Calculated properties

When the reaction O-Ni(C5H5)* + H2S → O-Ni(SH)* + CpH (co-reactant's ligand exchange; following O-H* + NiCp2 → O-Ni(C5H5)* + CpH; the grafted Ni is bonded to one O of the surface) on hydroxylated (101) surface of α-cristobalite SiO₂, 4.9 OH nm⁻², all single silanols (1.63 nm² cell) is calculated with r2SCAN+rVV10 (remark: not checked against measurements), the adsorption energy before reaction (negative if bound) is -0.58 eV, the reaction energy (from the separated reactants to the separated products) is 0.55 eV, the reaction energy (from the separated reactants to the separated products, at the best site found) is 0.39 eV, the reaction energy (from the separated reactants to the adsorbed products, before desorption) is -0.72 eV and the desorption energy of the gaseous product is 1.26 eV.